We ran SCAN+rVV10 on NbO4Pb2 (space group I4/mmm) and found that its V/N is 14.9 Å3/atom.